DFT results

Ge5Si (No. 157) by HSE => computed widest gap near the Fermi level 0.579 eV, computed gap between filled and empty levels 0.579 eV
Bi3Se3O (No. 176), neutral Bi antisite on the Se site, 28-atom supercell, referenced to the pure elements by r²SCAN (remark: doubtful) => formation energy 1.02 eV
intermetallic Ag5In (No. 155), In-site Cd, 1 in every 4 substituted by HSE12s => density of states within about 0.4 eV of the Fermi level 0.225 states/eV per atom
LaAuZn2In (I-4m2), (100) surface, 4.4 Å film by GGA-PBEsol (remark: doubtful) => density of states within about 0.2 eV of the Fermi level 0.722 states/eV per atom
intermetallic SrPdIn (No. 62) by vdW-DF3-opt2 (remark: doubtful: it includes the strain energy of another functional's geometry) => formation energy -0.69 eV per atom
intermetallic Y2PdIn8 (No. 123), In-site Ag (site 1 of 3), 1 in every 24 substituted by r²SCAN => density of states within about 0.4 eV of the Fermi level 0.343 states/eV per atom
L12 TiAl3 (111) surface (No. 221), d_slab = 4.6 Å by DFT-LDA (remark: doubtful: it includes the strain energy of another functional's geometry) => surface energy 1.49 J/m²
YNiCu (Pmma) by r²SCAN => lattice constant a 4.023 Å, lattice constant b 3.703 Å, lattice constant c 7.121 Å, density 6.612 g/cm³, mean distance to the nearest neighbour 2.524 Å, shortest distance between two atoms 2.311 Å
Rb2TeCl2Br4 (101) surface (No. 87), d_slab = 12.2 Å by HSEsol+SOC => computed band gap 2.76 eV
intermetallic Mg2Hf2Pt3 (10-11) surface (No. 166), d_slab = 3.9 Å by GGA-PBEsol => density of states within about 0.2 eV of the Fermi level 0.409 states/eV per atom
GdH2O2Cl (P21/m), neutral H vacancy (site 2 of 2), 24-atom cell by r²SCAN => net spin moment of the cell 29 μB, largest spin moment on one atom 6.946 μB
intermetallic Ta2Co (No. 140), Co-site Mg, 1 in every 8 substituted by r²SCAN => lattice constant a 6.142 Å, lattice constant c 4.983 Å, mean distance from the doped site to its 10 nearest neighbours 2.689 Å, change in volume per atom 2.432 %